DFT (r2SCAN) gives the (10-1) surface of Y2VMnC3 (space group C2/m) a work function of 3.0 eV.

DFT (r2SCAN) gives the (100) surface of CsAgSn2 (space group Fd-3m) a work function of 3.0 eV.

r2SCAN+rVV10 predicts that the (110) surface of Co2CrGe (space group Fm-3m) has a work function of 4.7 eV.

DFT (r2SCAN) predicts that the (10-10) hexagonal MoAl5 surface (space group P6322) has a work function of 4.2 eV.

DFT (r2SCAN) gives the (001) monoclinic FePd2Te2 surface (space group P21/m) a work function of 4.7 eV.

DFT (r2SCAN) predicts that the (20-1) monoclinic Mn4Ge surface (space group C2/m) has a work function of 4.3 eV.

DFT (r2SCAN) predicts that the (110) orthorhombic ZrFe2Co6Al3 surface (space group Immm) has a work function of 3.9 eV.

DFT (r2SCAN) gives the (001) orthorhombic Ba4Mn6BiSbAs6 surface (space group Immm) a work function of 4.6 eV.

DFT (r2SCAN) predicts that the (331) cubic Laves phase YCo2 surface (space group Fd-3m) has a work function of 3.2 eV.

DFT (r2SCAN) predicts that the (011) surface of Cr2AsP (space group Pmmn) has a work function of 4.7 eV.

r2SCAN+rVV10 gives the (10-10) hexagonal Cr2VTe3 surface (space group P63/mcm) a work function of 4.6 eV.

DFT (r2SCAN) gives the (211) cubic HfTaCo2 surface (space group Fm-3m) a work function of 3.7 eV.